Simulation summary

PET-OMat-S (machine-learned potential) predicts that Mo2CoNiGe2 (space group Pmc21) has a GH of 89.17 GPa, a polycrystalline Young's modulus (Hill) of 234.1 GPa, a frequency of the highest optical mode at Γ in the computed cell of 304.6 cm^-1, an enthalpy of mixing ΔH_mix from the Pnma end members MoCoGe and MoNiGe of 3.462 meV/atom, a Voigt-Reuss-Hill Poisson ratio ν_VRH of 0.313 and a longitudinal wave velocity of the polycrystalline aggregate of 5.932 km s⁻¹.
MACE-MPA-0 (machine-learned potential) gives Y6BiSb2O6 (space group Fmmm) a GH of 29.60 GPa, a polycrystalline Young's modulus (Hill) of 79.31 GPa, a frequency of the highest optical mode at Γ in the computed cell of 562.6 cm^-1, an enthalpy of mixing ΔH_mix from the I4/mmm end members Y2BiO2 and Y2SbO2 of 2.238 meV/atom, a Voigt-Reuss-Hill Poisson ratio ν_VRH of 0.340 and a longitudinal wave velocity of the polycrystalline aggregate of 4.516 km s⁻¹.
PET-OMat-S (machine-learned potential) gives ScMnS2 (space group P4/mmm) a GH of 43.11 GPa, a polycrystalline Young's modulus (Hill) of 111.2 GPa, an enthalpy of mixing ΔH_mix from the Fm-3m end members ScS and MnS of -30.46 meV/atom, a Voigt-Reuss-Hill Poisson ratio ν_VRH of 0.290, a longitudinal wave velocity of the polycrystalline aggregate of 6.094 km s⁻¹ and a transverse sound velocity vt of the polycrystalline aggregate of 3.316 km s⁻¹.
SevenNet-l3i5+D3(BJ) (machine-learned potential) predicts that Ba4SrAu2O8 (barium strontium gold oxide) (space group I4/mmm) has a GH of 31.25 GPa, a polycrystalline Young's modulus (Hill) of 82.74 GPa, a second-order elastic constant C11 of 111.2 GPa, a second-order elastic constant C12 of 89.47 GPa, a second-order elastic constant C13 of 36.58 GPa and a second-order elastic constant C33 of 156.8 GPa.